According to r²SCAN, TiCr3B8 [R3m] has a bulk modulus of 248 GPa.
At the r²SCAN level, triclinic Mg4In2O6(O2) [P-1, triclinic] shows a formation energy of -2.20 eV/atom.
According to r²SCAN, orthorhombic LaCoNi4 [Cmmm, orthorhombic] has a largest atomic moment of 1.92 μB, a magnetisation of 0.44 T, a size of the spin polarisation at Fermi level of 58 % and a lead of parallel spins over the best other order of 26 meV per magnetic atom.
At the r2SCAN+rVV10 level, rhombohedral Na3SbTeSe3 [R3m, rhombohedral] shows a calculated least direct gap of 0.97 eV.
At the r2SCAN+rVV10 level, the (210) surface plane of galena (PbS) shows a surface energy of 0.44 J/m2.
At the r²SCAN level, Pd3B2 [C2/m] shows a calculated band gap of 0.00 eV.
According to r²SCAN, tetragonal AgBS2 [I-42d, tetragonal] has a shear modulus of 27 GPa and a Young's modulus of 73 GPa.
According to r²SCAN, triclinic GaZr2MoN5 [P1, triclinic] (without spin polarization) has a calculated least direct gap of 0.50 eV.
At the r²SCAN level, WReN2 [P-3m1] shows a density of 15.99 g/cm³, a cohesive energy of 6.39 eV/atom and a states at Fermi level of 0.307 per eV per atom.
According to r²SCAN, Sr2RhO5 [Pna21] has a volume of 13.4 Å³/atom.
At the r2SCAN+rVV10 level, monoclinic AgGa4P3Se2 [C2/c, monoclinic] shows a density of 4.94 g/cm³, an energy above competing phases of 32 meV/atom and a cohesive energy of 3.62 eV/atom.
According to r2SCANh, cubic Mg4Ga6Te13 [I-43m, cubic] has a magnetic moment of 0.00 μB/atom.